Simulation summary

When an O atom (bonded to 3 In; to 3 In and 1 Zn without the defect; 3.56 Å from the defect) at interstitial H (charge +1; as a hydroxyl; nearest metals Zn at 2.2 Å, Ga at 2.5 Å, In at 2.6 Å, In at 2.9 Å and In at 2.9 Å) in amorphous phase of In-Ga-Zn-O with 3:1:2 cation stoichiometry is calculated with LAK on r2SCAN geometries (remark: such values missed their lab check; a learned potential made the glass), the ¹⁷O NMR quadrupolar coupling parameter C_Q is 3.62 MHz.